First-principles data

| Crystal | System | Functional | Average lead–phenolic O bond length [Å] | Mean bond length from Pb to the ligand's phenolic OH [Å] | Pb–water bond distance (avg.) [Å] | Number of hydrogen bonds donated to outer-sphere water molecules | Number of H-bonds accepted by the solute from the outer waters |
|---|---|---|---|---|---|---|---|
| [Pb(C6H5O2)(H2O)2]+ in aqueous media | seesaw, singlet, ligand bound by 1 phenolic O and 1 phenolic OH, protonated at coordinated phenolic O; ligand, in any protonation state: catecholate | B3LYP-D4/C-PCM with 12 explicit outer waters | 2.321 | 2.542 | 2.533 | 5 | 4 |